Computed values

Q: What does DFT-r2SCAN give for Nd3Cu3Sb4 [I-43d, cubic]?
A: The electron effective mass m* is 0.25 m0.

Task: estimate the r2SCAN+rVV10 result for Rb3AuCl2 [I4/mmm].
Answer: electron effective mass m* 0.49 m0